Relaxed structures from a DFT study of interstitial N in MgZnO2 (Pmc21)

They can include metastable forms and reference structures, such as a clean host or a free molecule. Learned potentials proposed many of the starting structures, and made any amorphous part.

A periodic cell (Mg16NO32Zn16, charge +2, atomic moments summing to 0.8 μB), relaxed in r2SCAN with forces of up to 0.48 eV/Å left:
65
Lattice="-6.5291 5.614 5.1527 -6.5291 5.614 -5.1527 -6.5291 -5.614 5.1527" pbc="T T T"
Mg -6.568 4.681 -2.619
O -8.203 3.77 -2.039
O -4.932 3.778 -2.039
O -9.816 6.559 -1.992
Zn -11.08 3.556 -0.183
Mg -9.809 0.941 -0.061
Mg -3.314 0.946 -0.067
Zn -8.148 3.805 -0.068
Zn -5.001 3.791 -0.071
Mg -9.837 6.601 -0.027
Zn -11.428 9.448 -0.011
Mg -6.56 1.082 0.075
O -8.246 1.934 0.517
O -4.878 1.927 0.52
O -11.457 7.539 0.533
O -11.45 1.86 0.556
O -9.809 4.728 0.574
O -6.573 4.734 0.589
O -13.098 10.327 0.566
O -12.814 4.831 1.097
Mg -6.563 -0.933 2.411
Mg -9.85 -0.916 2.533
Zn -8.287 1.917 2.47
Zn -4.826 1.931 2.472
Mg -9.815 4.67 2.55
Zn -11.476 7.503 2.53
Mg -3.286 -0.907 2.55
Zn -14.717 1.894 2.553
Zn -11.458 1.882 2.565
Mg -6.56 4.678 2.556
Zn -14.698 7.486 2.563
O -6.554 0.977 2.913
O -8.184 -1.843 3.081
O -4.954 -1.831 3.106
O -13.092 0.94 3.131
O -9.835 6.547 3.125
O -16.35 6.554 3.132
O -9.823 0.93 3.162
O -11.383 3.726 3.211
O -14.756 3.76 3.161
O -8.18 3.751 3.164
O -4.94 3.764 3.16
O -13.081 6.598 3.236
Mg -13.061 4.662 3.302
Mg -6.545 1.515 4.764
Zn -8.551 -2.025 4.972
Mg -6.567 -4.64 5.128
Mg -13.092 0.973 5.105
Mg -9.826 0.969 5.125
Zn -8.222 3.837 5.136
Zn -14.816 3.696 5.163
Zn -11.35 3.683 5.196
N -7.108 -0.498 5.425
O -13.083 4.708 5.524
O -8.21 -3.739 5.698
O -9.89 -0.898 5.73
O -11.458 1.841 5.731
O -14.721 1.854 5.719
O -8.182 1.895 5.7
O -16.343 4.735 5.742
O -9.823 4.733 5.757
Mg -9.839 -0.938 7.703
Zn -14.717 1.836 7.685
Zn -11.474 1.838 7.693
O -13.096 0.932 8.322

A periodic cell (Mg16NO32Zn16, charge +2, atomic moments summing to 0.8 μB), relaxed in r2SCAN with forces of up to 0.34 eV/Å left:
65
Lattice="-6.5291 5.614 5.1527 -6.5291 5.614 -5.1527 -6.5291 -5.614 5.1527" pbc="T T T"
Mg -9.796 4.643 -2.557
Mg -6.51 4.661 -2.588
O -8.148 3.74 -1.993
O -4.935 3.693 -1.988
O -9.798 6.514 -1.962
Mg -13.074 0.939 0.018
Mg -6.525 0.936 0.015
Mg -3.271 0.931 0.022
Zn -11.431 3.738 0.022
Zn -8.171 3.727 0.011
Zn -4.971 3.689 -0.029
Mg -13.032 6.533 0.001
Mg -9.795 6.552 0.005
Zn -11.415 9.352 0.002
O -4.894 1.843 0.618
O -8.134 1.859 0.626
O -13.067 4.684 0.625
O -9.798 4.673 0.595
O -6.538 4.667 0.624
O -11.427 7.462 0.588
O -13.056 10.292 0.604
O -11.498 1.886 0.679
Mg -9.819 0.951 0.78
Zn -14.321 7.639 2.428
Mg -6.565 -0.916 2.565
Zn -14.68 1.778 2.595
Zn -4.917 1.805 2.595
Zn -8.067 1.934 2.63
Mg -13.053 4.636 2.588
Mg -9.791 4.646 2.568
Mg -6.521 4.64 2.588
Zn -11.365 7.443 2.556
Mg -9.795 -1.087 2.664
Zn -11.54 1.924 2.67
N -15.863 6.247 2.948
O -9.799 0.901 2.989
O -8.12 -1.921 3.159
O -4.931 -1.839 3.171
O -13.068 0.877 3.214
O -6.537 0.905 3.21
O -14.669 3.687 3.172
O -4.897 3.713 3.16
O -11.418 3.767 3.191
O -8.161 3.77 3.189
O -13.001 6.505 3.194
O -9.793 6.496 3.209
O -16.701 6.814 3.592
Mg -9.801 0.939 5.03
Zn -8.098 -1.915 5.119
Mg -13.085 0.903 5.16
Zn -14.708 3.732 5.17
Zn -11.418 3.771 5.157
Zn -8.173 3.778 5.155
O -9.801 -0.948 5.611
O -14.687 1.842 5.745
O -11.421 1.831 5.713
O -8.176 1.841 5.697
O -8.177 -3.762 5.775
O -16.326 4.64 5.833
O -13.064 4.674 5.759
O -9.796 4.676 5.789
Mg -9.78 -1.414 7.486
Zn -11.857 2.088 7.566
Zn -14.749 1.822 7.714
O -13.093 0.895 8.348

A periodic cell (Mg16NO32Zn16, charge +2, atomic moments summing to 0.8 μB), relaxed in r2SCAN with forces of up to 0.22 eV/Å left:
65
Lattice="-6.5291 5.614 5.1527 -6.5291 5.614 -5.1527 -6.5291 -5.614 5.1527" pbc="T T T"
Mg -6.556 4.698 -2.605
O -8.178 3.811 -1.997
O -4.934 3.812 -1.997
O -9.876 6.539 -1.986
Mg -6.549 1.477 -0.368
Mg -9.827 0.977 0.005
Mg -3.282 0.976 0.007
Zn -8.222 3.928 -0.018
Zn -4.889 3.936 -0.017
Mg -9.85 6.59 -0.019
Zn -11.464 9.407 -0.012
Zn -11.299 3.672 0.118
O -8.241 2.02 0.447
O -4.86 2.032 0.448
O -13.086 4.695 0.399
O -6.557 4.734 0.631
O -11.411 7.545 0.591
O -13.085 10.335 0.586
O -11.453 1.831 0.672
O -9.831 4.779 0.69
Mg -13.084 6.638 0.708
N -6.527 0.045 1.077
O -6.547 0.566 2.375
Zn -8.294 1.945 2.401
Zn -4.814 1.948 2.403
Mg -13.085 4.567 2.506
Mg -9.804 -0.941 2.567
Mg -3.309 -0.941 2.567
Zn -14.714 1.836 2.642
Zn -11.453 1.836 2.642
Mg -16.355 4.664 2.642
Mg -9.814 4.662 2.641
Mg -6.556 4.673 2.593
Zn -14.902 7.583 2.575
Zn -11.264 7.585 2.575
O -13.083 6.552 2.86
O -13.083 0.922 3.226
O -9.76 0.925 3.165
O -8.17 3.718 3.156
O -4.941 3.721 3.157
O -14.697 3.757 3.206
O -11.473 3.756 3.207
O -16.369 6.514 3.213
O -9.8 6.511 3.214
O -8.318 -1.95 3.299
O -4.799 -1.947 3.295
Mg -6.559 -1.197 3.328
Mg -9.788 0.978 5.132
Zn -8.178 3.793 5.14
Mg -6.554 -4.636 5.172
Mg -13.085 0.97 5.184
Zn -14.828 3.663 5.163
Zn -11.345 3.66 5.164
Zn -8.346 -1.944 5.275
O -8.227 1.932 5.744
O -8.185 -3.785 5.825
O -9.808 -0.83 5.844
O -14.734 1.833 5.753
O -11.434 1.831 5.751
O -16.329 4.725 5.753
O -9.843 4.722 5.753
O -13.093 4.318 6.255
Zn -14.711 1.84 7.735
Zn -11.457 1.841 7.733
O -13.083 0.927 8.358

A periodic cell (Mg16NO32Zn16, atomic moments summing to 0.8 μB), relaxed in r2SCAN with forces of up to 0.24 eV/Å left:
65
Lattice="-6.5291 5.614 5.1527 -6.5291 5.614 -5.1527 -6.5291 -5.614 5.1527" pbc="T T T"
Mg -6.487 4.677 -2.59
O -4.89 3.701 -2.037
O -8.146 3.818 -2.026
O -9.781 6.544 -2.005
Mg -6.497 0.949 -0.04
Mg -3.253 0.964 -0.046
Zn -11.425 3.811 -0.049
Zn -8.137 3.812 -0.049
Zn -4.824 3.756 -0.038
Mg -9.782 6.576 -0.035
Zn -11.491 9.302 -0.029
Mg -9.781 0.933 0.084
O -11.453 1.912 0.463
O -8.11 1.913 0.465
O -4.88 1.855 0.545
O -13.086 4.715 0.54
O -6.477 4.716 0.54
O -9.781 4.71 0.586
O -11.436 7.427 0.554
O -13.048 10.324 0.599
Mg -9.782 -1.11 2.399
Zn -11.504 2.013 2.442
Zn -8.059 2.014 2.445
Mg -3.253 -0.927 2.526
Zn -14.675 1.855 2.523
Zn -4.887 1.856 2.523
Mg -13.075 4.684 2.508
Mg -6.486 4.685 2.508
Zn -11.428 7.439 2.54
Mg -6.547 -0.936 2.563
N -9.781 1.034 2.559
Mg -9.781 4.666 2.554
Zn -14.655 7.533 2.648
Mg -16.309 4.589 2.776
O -8.145 -1.912 3.116
O -4.889 -1.795 3.127
O -13.003 0.949 3.133
O -6.558 0.949 3.134
O -11.443 3.825 3.144
O -8.119 3.827 3.145
O -9.781 6.528 3.142
O -14.618 3.709 3.156
O -4.943 3.71 3.155
O -16.31 6.538 3.162
O -13.055 6.518 3.158
O -9.786 0.336 3.753
Mg -6.538 -4.666 5.112
Zn -8.211 -1.859 5.115
Mg -12.998 0.973 5.107
Mg -6.565 0.973 5.108
Zn -14.601 3.689 5.125
Zn -11.412 3.756 5.137
Zn -8.15 3.756 5.137
Mg -9.783 0.901 5.617
O -16.311 4.586 5.562
O -8.154 -3.76 5.697
O -14.657 1.814 5.706
O -9.781 4.714 5.713
O -11.43 1.905 5.794
O -8.134 1.904 5.793
O -13.043 4.711 5.751
O -9.782 -1.024 5.968
Zn -14.664 1.826 7.692
Zn -11.437 1.918 7.802
O -13.037 0.905 8.31

A periodic cell (Mg40NO80Zn40, charge -1), relaxed in r2SCAN:
161
Lattice="13.0582 0 0 6.5291 5.614 -10.3053 6.5291 11.228 5.1527" pbc="T T T"
Mg 9.794 10.16 -7.832
Mg 6.519 4.643 -7.709
Mg 9.792 4.622 -7.734
Mg 13.064 4.645 -7.707
Mg 16.32 4.674 -7.694
Zn 8.151 7.417 -7.735
Zn 11.44 7.42 -7.733
Zn 14.687 7.489 -7.711
Zn 17.954 7.487 -7.711
Mg 13.035 10.278 -7.717
Mg 16.324 10.266 -7.712
Mg 19.613 10.276 -7.719
O 11.449 9.278 -7.178
O 21.198 9.274 -7.179
O 6.507 6.506 -7.111
O 9.795 6.483 -7.132
O 13.079 6.507 -7.108
O 16.32 6.545 -7.09
O 14.682 9.372 -7.135
O 17.965 9.371 -7.135
O 16.327 12.136 -7.111
O 13.07 12.16 -7.12
O 19.58 12.157 -7.121
O 9.787 11.46 -6.433
Zn 11.42 3.749 -5.153
Zn 8.166 3.75 -5.157
Mg 9.793 6.573 -5.161
Zn 8.24 9.392 -5.193
Zn 11.346 9.396 -5.192
Mg 13.014 12.188 -5.157
Mg 19.633 12.186 -5.157
Zn 4.88 3.774 -5.089
Zn 14.705 3.775 -5.088
Mg 6.523 6.584 -5.136
Mg 13.062 6.586 -5.133
Mg 16.323 6.588 -5.113
Zn 14.669 9.361 -5.138
Zn 17.98 9.361 -5.138
Mg 16.325 12.181 -5.148
Zn 14.682 14.959 -5.142
Zn 17.963 14.957 -5.141
Zn 21.232 14.956 -5.127
Zn 24.468 14.955 -5.13
Mg 9.792 12.102 -4.681
O 8.164 7.478 -4.58
O 11.421 7.481 -4.58
O 13.022 10.312 -4.566
O 16.324 10.308 -4.566
O 19.625 10.312 -4.564
O 14.677 13.07 -4.566
O 17.971 13.07 -4.564
O 6.541 4.702 -4.549
O 9.793 4.7 -4.547
O 13.043 4.703 -4.548
O 16.322 4.727 -4.467
O 14.691 7.484 -4.526
O 17.955 7.484 -4.525
O 13.058 15.91 -4.528
O 16.323 15.901 -4.55
O 19.586 15.911 -4.526
O 22.851 15.929 -4.51
O 11.446 13.118 -4.448
O 21.197 13.119 -4.445
O 9.792 10.158 -4.261
Zn 4.9 1.862 -2.57
Zn 8.171 1.862 -2.563
Zn 11.416 1.861 -2.558
Zn 14.694 1.862 -2.568
Mg 6.546 4.65 -2.584
Mg 9.793 4.661 -2.577
Mg 13.04 4.651 -2.584
Zn 8.163 7.487 -2.6
Zn 11.423 7.488 -2.601
Mg 13.038 10.264 -2.595
Mg 16.321 10.278 -2.598
Mg 19.604 10.263 -2.593
Zn 14.683 13.072 -2.578
Zn 17.96 13.074 -2.575
Mg 16.323 4.681 -2.472
Zn 14.709 7.473 -2.508
Zn 17.936 7.475 -2.506
Zn 11.459 13.128 -2.469
Zn 21.177 13.128 -2.468
Mg 9.791 10.187 -2.343
O 4.921 3.739 -2.013
O 8.173 3.746 -1.98
O 11.414 3.746 -1.981
O 14.666 3.74 -2.012
O 6.546 6.513 -1.997
O 9.793 6.53 -1.972
O 13.039 6.514 -1.999
O 14.686 9.393 -2.023
O 17.956 9.393 -2.021
O 9.789 12.138 -1.974
O 16.322 12.143 -1.968
O 14.684 14.958 -1.991
O 17.958 14.958 -1.988
O 16.322 6.542 -1.858
O 8.108 9.325 -1.902
O 11.475 9.326 -1.903
O 13.067 12.124 -1.939
O 19.573 12.122 -1.936
O 11.414 15.006 -1.926
O 21.227 15.007 -1.925
Mg 3.266 0.928 -0.011
Mg 6.546 0.932 0.012
Mg 9.793 0.944 0.01
Mg 13.042 0.931 0.013
Zn 4.944 3.69 -0.021
Zn 8.169 3.74 0.011
Zn 11.427 3.741 0.01
Zn 14.655 3.692 -0.02
Mg 6.553 6.553 -0.03
Mg 9.794 6.56 0.001
Mg 13.036 6.553 -0.032
Zn 14.686 9.395 -0.034
Zn 17.955 9.394 -0.031
Mg 9.792 12.187 0.02
Mg 13.067 12.19 0.025
Mg 16.322 12.185 0.007
Mg 19.576 12.189 0.028
Zn 8.11 9.327 0.071
Zn 11.473 9.329 0.068
Mg 16.323 6.543 0.226
O 3.27 4.557 0.48
O 14.614 7.531 0.468
O 18.032 7.531 0.472
O 1.626 1.809 0.576
O 4.906 1.808 0.577
O 8.168 1.855 0.6
O 11.421 1.855 0.599
O 6.537 4.687 0.606
O 9.797 4.69 0.616
O 13.058 4.687 0.604
O 8.172 7.445 0.612
O 11.417 7.446 0.61
O 9.792 10.295 0.575
O 13.062 10.335 0.642
O 16.32 10.32 0.611
O 19.58 10.335 0.643
O 11.426 13.094 0.588
O 14.697 13.1 0.599
O 17.947 13.098 0.603
O 21.217 13.095 0.589
Zn 4.951 7.538 2.513
Zn 14.638 7.539 2.508
N 16.323 6.636 2.585
Zn 8.171 7.471 2.597
Zn 11.427 7.472 2.595
Mg 16.321 10.24 2.586
Mg 6.535 10.29 2.603
Mg 9.794 10.259 2.56
Mg 13.051 10.29 2.602
O 8.165 9.367 3.166
O 11.422 9.367 3.167
O 14.661 9.409 3.206
O 17.982 9.41 3.204
O 9.797 12.128 3.163
O 16.321 12.128 3.193
O 13.06 12.157 3.194
O 19.589 12.158 3.194

A periodic cell (Mg40NO80Zn40, charge +1, atomic moments summing to 1.6 μB), relaxed in r2SCAN with forces of up to 0.16 eV/Å left:
161
Lattice="13.0582 0 0 6.5291 5.614 -10.3053 6.5291 11.228 5.1527" pbc="T T T"
Mg 9.792 9.966 -7.775
Mg 9.793 4.645 -7.738
Mg 6.53 4.654 -7.741
Mg 13.057 4.655 -7.743
Mg 16.324 4.672 -7.738
Zn 8.13 7.421 -7.728
Zn 11.449 7.42 -7.727
Zn 14.693 7.492 -7.734
Zn 17.952 7.491 -7.732
Mg 13.058 10.261 -7.731
Mg 16.322 10.264 -7.726
Mg 19.586 10.261 -7.73
O 6.505 6.51 -7.124
O 9.791 6.516 -7.133
O 13.079 6.512 -7.127
O 16.322 6.539 -7.136
O 11.463 9.305 -7.121
O 21.18 9.304 -7.119
O 14.689 9.371 -7.138
O 17.955 9.371 -7.138
O 13.061 12.15 -7.13
O 16.325 12.135 -7.114
O 19.588 12.15 -7.13
O 22.851 11.665 -6.584
Zn 8.167 3.744 -5.164
Zn 11.425 3.742 -5.165
Zn 4.89 3.755 -5.152
Zn 14.701 3.756 -5.154
Mg 6.516 6.553 -5.151
Mg 9.793 6.552 -5.158
Mg 13.07 6.554 -5.154
Mg 16.322 6.583 -5.166
Mg 13.055 12.186 -5.153
Mg 19.592 12.187 -5.153
Zn 14.692 14.976 -5.158
Zn 17.949 14.978 -5.159
Zn 8.159 9.333 -5.124
Zn 11.426 9.333 -5.125
Zn 14.684 9.36 -5.147
Zn 17.956 9.36 -5.147
Mg 16.323 12.185 -5.145
Zn 21.221 14.971 -5.132
Zn 24.486 14.969 -5.131
O 6.529 4.678 -4.559
O 9.796 4.684 -4.554
O 13.061 4.679 -4.561
O 16.324 4.71 -4.557
O 8.155 7.442 -4.571
O 11.432 7.443 -4.572
O 14.691 7.478 -4.569
O 17.953 7.478 -4.569
O 13.046 10.318 -4.554
O 16.32 10.315 -4.561
O 19.596 10.318 -4.555
Mg 9.795 12.109 -4.552
O 14.688 13.092 -4.571
O 17.958 13.093 -4.572
O 13.064 15.935 -4.564
O 16.321 15.924 -4.556
O 19.582 15.935 -4.566
O 22.854 15.924 -4.56
O 11.454 13.102 -4.519
O 21.195 13.103 -4.522
O 9.793 10.171 -4.397
Zn 4.871 1.884 -2.61
Zn 8.168 1.883 -2.573
Zn 11.424 1.883 -2.573
Zn 14.715 1.884 -2.607
Mg 6.528 4.641 -2.593
Mg 13.06 4.642 -2.595
Mg 9.794 4.657 -2.581
Mg 16.322 4.679 -2.587
Zn 8.154 7.457 -2.59
Zn 11.431 7.457 -2.592
Zn 14.69 7.483 -2.582
Zn 17.948 7.483 -2.582
Mg 13.059 10.262 -2.586
Mg 16.322 10.276 -2.597
Mg 19.586 10.261 -2.585
Zn 14.707 13.092 -2.577
Zn 17.948 13.09 -2.579
Zn 11.511 13.127 -2.517
Zn 21.14 13.13 -2.521
Mg 9.794 10.149 -2.445
O 9.795 12.12 -2.12
O 4.884 3.756 -2
O 8.162 3.761 -1.986
O 11.426 3.761 -1.986
O 14.702 3.757 -2.001
O 6.52 6.512 -2.004
O 9.793 6.529 -1.973
O 13.063 6.511 -2.003
O 16.319 6.538 -1.961
O 14.696 9.371 -2.011
O 17.948 9.371 -2.01
O 13.086 12.123 -1.953
O 16.326 12.137 -1.97
O 19.566 12.123 -1.954
O 11.422 14.994 -1.99
O 14.687 14.973 -2.002
O 17.958 14.972 -2.004
O 21.224 14.997 -1.991
O 8.115 9.323 -1.946
O 11.472 9.323 -1.947
Mg 9.795 12.181 -0.085
Mg 3.264 0.952 -0.011
Mg 6.524 0.973 -0.004
Mg 9.795 0.963 0.004
Mg 13.063 0.972 -0.003
Zn 4.905 3.743 -0.018
Zn 8.166 3.748 0.001
Zn 11.424 3.748 0.001
Zn 14.68 3.745 -0.02
Mg 6.555 6.547 -0.05
Mg 13.033 6.548 -0.049
Mg 9.795 6.566 -0.004
Mg 16.323 6.585 0.008
Zn 8.133 9.344 0.033
Zn 11.458 9.346 0.032
Zn 14.69 9.404 -0.042
Zn 17.955 9.403 -0.042
Mg 13.071 12.187 0.015
Mg 16.325 12.187 0.003
Mg 19.58 12.186 0.014
O 14.651 7.501 0.514
O 17.995 7.5 0.515
O 9.794 10.316 0.549
O 11.413 13.081 0.543
O 21.237 13.082 0.544
O 1.642 1.869 0.589
O 4.887 1.868 0.59
O 8.16 1.865 0.584
O 11.43 1.866 0.585
O 3.264 4.707 0.623
O 6.523 4.697 0.603
O 9.794 4.699 0.608
O 13.064 4.698 0.604
O 8.16 7.459 0.601
O 11.429 7.461 0.601
O 13.069 10.32 0.629
O 16.323 10.309 0.611
O 19.578 10.319 0.628
O 14.698 13.091 0.592
O 17.953 13.091 0.592
Zn 5.18 7.68 2.429
Zn 14.41 7.68 2.428
Mg 9.794 10.284 2.539
Zn 8.198 7.484 2.582
Zn 11.394 7.484 2.582
Mg 6.564 10.339 2.594
Mg 13.025 10.341 2.595
Mg 16.323 10.295 2.582
N 16.324 6.939 2.809
O 8.169 9.371 3.147
O 11.419 9.372 3.146
O 14.66 9.431 3.173
O 17.987 9.431 3.174
O 9.793 12.143 3.166
O 13.039 12.196 3.176
O 16.325 12.156 3.184
O 19.607 12.193 3.178

A periodic cell (Mg40NO80Zn40, atomic moments summing to 0.7 μB), relaxed in r2SCAN with forces of up to 0.11 eV/Å left:
161
Lattice="13.0582 0 0 6.5291 5.614 -10.3053 6.5291 11.228 5.1527" pbc="T T T"
Mg 9.793 4.643 -7.736
Mg 6.525 4.654 -7.732
Mg 13.061 4.653 -7.732
Mg 16.322 4.675 -7.727
Zn 8.139 7.426 -7.727
Zn 11.448 7.424 -7.728
Zn 14.691 7.495 -7.726
Zn 17.953 7.495 -7.727
Mg 9.794 10.062 -7.744
Mg 13.052 10.276 -7.722
Mg 16.323 10.274 -7.721
Mg 19.594 10.276 -7.722
O 6.505 6.512 -7.119
O 9.793 6.509 -7.13
O 13.082 6.512 -7.119
O 16.322 6.543 -7.121
O 11.464 9.292 -7.136
O 21.183 9.293 -7.137
O 14.688 9.375 -7.138
O 17.957 9.375 -7.139
O 16.322 12.144 -7.115
O 13.074 12.161 -7.131
O 19.569 12.161 -7.132
O 9.791 11.581 -6.511
Zn 8.168 3.752 -5.156
Zn 11.426 3.75 -5.156
Mg 9.794 6.567 -5.156
Mg 13.035 12.194 -5.159
Mg 19.611 12.193 -5.161
Zn 14.685 14.975 -5.152
Zn 17.953 14.974 -5.152
Zn 4.892 3.775 -5.132
Zn 14.701 3.774 -5.131
Mg 6.523 6.571 -5.146
Mg 13.065 6.57 -5.146
Mg 16.323 6.593 -5.146
Zn 8.188 9.361 -5.142
Zn 11.404 9.36 -5.141
Zn 14.68 9.367 -5.145
Zn 17.963 9.367 -5.146
Mg 16.323 12.191 -5.148
Zn 21.22 14.969 -5.148
Zn 24.475 14.97 -5.148
Mg 9.794 12.104 -4.657
O 6.536 4.695 -4.551
O 13.056 4.694 -4.551
O 8.16 7.462 -4.571
O 11.429 7.461 -4.571
O 14.688 7.487 -4.557
O 17.957 7.486 -4.557
O 13.041 10.323 -4.556
O 16.322 10.319 -4.565
O 19.605 10.321 -4.557
O 14.683 13.09 -4.567
O 17.964 13.089 -4.567
O 13.059 15.933 -4.551
O 16.32 15.923 -4.554
O 19.581 15.932 -4.551
O 9.797 4.697 -4.549
O 16.325 4.724 -4.529
O 11.448 13.117 -4.487
O 21.197 13.116 -4.486
O 22.848 15.932 -4.545
O 9.795 10.165 -4.335
Zn 4.886 1.895 -2.583
Zn 8.168 1.878 -2.565
Zn 11.423 1.878 -2.564
Zn 14.706 1.893 -2.584
Mg 6.533 4.653 -2.585
Mg 9.794 4.664 -2.576
Mg 13.055 4.652 -2.585
Mg 16.323 4.693 -2.557
Zn 8.157 7.477 -2.592
Zn 11.427 7.477 -2.591
Zn 14.689 7.493 -2.559
Zn 17.95 7.494 -2.559
Mg 13.051 10.278 -2.584
Mg 16.322 10.288 -2.599
Mg 19.594 10.276 -2.585
Zn 14.697 13.094 -2.576
Zn 17.957 13.093 -2.576
Zn 11.48 13.13 -2.502
Zn 21.168 13.128 -2.501
Mg 9.794 10.174 -2.405
O 4.892 3.769 -1.988
O 8.164 3.761 -1.983
O 11.424 3.76 -1.982
O 14.696 3.768 -1.988
O 6.531 6.52 -2.003
O 9.792 6.536 -1.972
O 13.052 6.518 -2.003
O 14.692 9.392 -2.021
O 17.951 9.392 -2.021
O 9.795 12.13 -2.043
O 16.326 12.152 -1.97
O 11.418 15.004 -1.965
O 14.686 14.976 -1.993
O 17.959 14.976 -1.993
O 21.226 15.003 -1.965
O 16.321 6.551 -1.942
O 8.114 9.333 -1.929
O 11.473 9.333 -1.929
O 13.075 12.14 -1.945
O 19.573 12.137 -1.944
Mg 3.265 0.953 -0.007
Mg 6.529 0.964 0.003
Mg 9.794 0.962 0.004
Mg 13.06 0.965 0.003
Zn 4.904 3.749 0
Zn 14.687 3.749 -0.001
Zn 8.165 3.751 0.006
Zn 11.429 3.751 0.006
Mg 6.556 6.562 -0.041
Mg 9.794 6.568 -0.001
Mg 13.03 6.561 -0.042
Mg 16.323 6.608 0.047
Zn 8.132 9.348 0.047
Zn 11.46 9.348 0.046
Zn 14.684 9.407 -0.038
Zn 17.961 9.409 -0.038
Mg 9.796 12.195 -0.034
Mg 13.064 12.199 0.021
Mg 16.324 12.196 0.005
Mg 19.585 12.198 0.021
O 14.63 7.523 0.473
O 18.015 7.524 0.475
O 1.639 1.863 0.586
O 4.892 1.863 0.586
O 8.161 1.868 0.589
O 11.427 1.867 0.589
O 3.266 4.703 0.619
O 6.528 4.703 0.605
O 9.796 4.7 0.61
O 13.063 4.702 0.606
O 8.168 7.465 0.602
O 11.419 7.465 0.601
O 9.796 10.32 0.57
O 13.062 10.338 0.63
O 16.322 10.322 0.604
O 19.585 10.337 0.629
O 11.416 13.103 0.571
O 14.695 13.101 0.598
O 17.954 13.1 0.599
O 21.233 13.102 0.57
Zn 5.054 7.601 2.462
Zn 14.53 7.6 2.459
Zn 8.183 7.489 2.587
Zn 11.402 7.49 2.585
Mg 6.553 10.323 2.593
Mg 9.793 10.287 2.556
Mg 13.033 10.323 2.593
Mg 16.321 10.276 2.581
N 16.321 6.908 2.798
O 8.17 9.38 3.157
O 11.415 9.38 3.158
O 14.652 9.435 3.174
O 17.991 9.436 3.174
O 9.796 12.152 3.169
O 13.044 12.187 3.184
O 16.323 12.152 3.185
O 19.605 12.187 3.184

A periodic cell (Mg16NO32Zn16, charge -1), relaxed in r2SCAN with forces of up to 0.20 eV/Å left:
65
Lattice="-6.5291 5.614 5.1527 -6.5291 5.614 -5.1527 -6.5291 -5.614 5.1527" pbc="T T T"
Mg -6.496 4.593 -2.644
Mg -9.746 4.697 -2.425
O -8.107 3.732 -2.011
O -4.85 3.729 -2.047
O -9.743 6.614 -2.003
Mg -9.721 0.929 -0.069
Mg -6.48 0.9 -0.058
Mg -3.222 0.901 -0.059
Zn -4.85 3.719 -0.06
Zn -8.074 3.722 -0.032
Mg -9.726 6.665 -0.048
Zn -11.38 9.37 -0.04
Zn -11.379 3.748 0.23
O -11.381 1.735 0.446
O -13.126 4.797 0.442
O -9.633 4.799 0.441
O -8.104 1.839 0.549
O -4.851 1.83 0.508
O -13.031 10.287 0.543
O -6.449 4.675 0.588
O -11.381 7.494 0.572
N -11.379 3.52 2.379
Mg -13.033 4.701 2.445
Mg -9.726 4.702 2.445
Mg -9.733 -1.021 2.509
Zn -11.381 1.654 2.501
Zn -14.594 1.878 2.538
Zn -8.166 1.879 2.539
Zn -4.851 1.874 2.497
Mg -16.276 4.636 2.55
Mg -6.484 4.636 2.548
Zn -14.69 7.5 2.507
Zn -11.381 7.43 2.57
Mg -6.484 -0.918 2.725
O -8.122 -1.882 3.142
O -6.488 0.999 3.149
O -4.851 3.75 3.129
O -14.624 3.771 3.131
O -8.134 3.771 3.131
O -16.276 6.505 3.119
O -13.079 6.578 3.112
O -9.682 6.579 3.111
O -13.048 0.809 3.167
O -9.712 0.809 3.166
O -4.851 -1.858 3.258
O -11.38 4.482 3.6
Mg -6.51 -4.686 5.083
Zn -8.156 -1.891 5.121
Mg -12.998 0.927 5.128
Mg -9.761 0.927 5.127
Mg -6.506 1.049 5.105
Zn -14.573 3.778 5.119
Zn -8.188 3.779 5.12
Zn -11.379 3.765 5.399
O -8.126 -3.775 5.701
O -9.78 -0.938 5.742
O -14.595 1.895 5.679
O -11.379 1.852 5.744
O -8.164 1.895 5.678
O -16.258 4.674 5.696
O -13.047 4.725 5.906
O -9.713 4.726 5.908
Zn -14.6 1.887 7.662
Zn -11.38 1.898 7.778
O -13.012 0.891 8.271

A periodic cell (Mg16NO32Zn16, charge -1), relaxed in r2SCAN with forces of up to 0.12 eV/Å left:
65
Lattice="-6.5291 5.614 5.1527 -6.5291 5.614 -5.1527 -6.5291 -5.614 5.1527" pbc="T T T"
Mg -9.764 4.685 -2.582
Mg -6.445 4.684 -2.545
O -4.88 3.627 -1.995
O -8.119 3.812 -1.982
O -9.755 6.537 -1.957
Mg -13.02 0.972 0.007
Mg -6.468 0.966 0.03
Mg -3.215 0.972 -0.03
Zn -11.404 3.796 -0.015
Zn -8.098 3.819 -0.012
Zn -4.823 3.767 -0.021
Mg -9.769 6.566 0.002
Zn -11.399 9.345 0.037
Mg -9.731 0.969 0.093
O -8.08 1.938 0.535
O -11.391 1.907 0.586
O -4.829 1.876 0.576
O -13.051 4.718 0.594
O -9.758 4.699 0.62
O -6.452 4.729 0.6
O -11.419 7.448 0.578
O -13 10.34 0.635
Zn -14.723 1.906 2.55
Zn -11.589 1.956 2.539
Zn -8.009 1.978 2.528
Mg -9.737 -1.067 2.598
Mg -6.576 -0.914 2.618
Zn -4.792 1.913 2.559
Mg -9.754 4.626 2.586
Mg -13.051 4.677 2.566
Mg -6.435 4.678 2.568
Zn -11.418 7.402 2.559
Mg -16.279 4.697 2.668
Zn -14.645 7.52 2.68
O -8.094 -2.043 3.155
O -4.881 -1.813 3.164
O -13.16 0.942 3.176
O -6.358 0.964 3.157
O -14.651 3.766 3.199
O -11.416 3.783 3.183
O -8.074 3.837 3.183
O -4.842 3.768 3.206
O -13.037 6.503 3.225
O -9.768 6.484 3.163
O -16.285 6.565 3.267
O -10.556 0.604 3.393
N -8.977 0.614 3.37
Zn -8.181 -1.822 5.115
Mg -12.965 0.981 5.128
Mg -6.574 0.984 5.108
Mg -9.725 0.951 5.212
Zn -14.642 3.723 5.187
Zn -11.398 3.77 5.194
Zn -8.107 3.766 5.185
O -8.127 -3.731 5.725
O -14.642 1.826 5.728
O -11.374 1.91 5.81
O -16.285 4.675 5.763
O -13.038 4.711 5.789
O -9.756 4.727 5.752
O -9.772 -0.935 5.875
O -8.114 1.935 5.875
Zn -14.631 1.751 7.708
Zn -11.375 1.906 7.779
O -12.975 0.898 8.356
